First-principles data

We ran r²SCAN on a Ga atom (bonded to 4 O; 3.94 Å from the defect) at interstitial H (charge -1; as H on metal; nearest metals Ga at 1.5 Å, Ga at 2.5 Å, Zn at 2.8 Å, Ga at 3.3 Å and Ga at 3.4 Å) in low-density non-crystalline InGaZnO4 (mass density 5.53 g/cm³) (remark: not checked against measurements; a learned potential made the glass; usually not the lowest form at this charge; includes a lasting rearrangement of the glass; without the cell's charged background, about 0.2 eV higher per unit of positive charge; with the core hole its sign may differ) and found that its initial-state Ga 1s binding-energy shift (relative to its element's mean in the defect-free film) is -0.09 eV and its initial-state Ga 1s binding-energy shift (relative to the same atom without the defect) is 0.01 eV.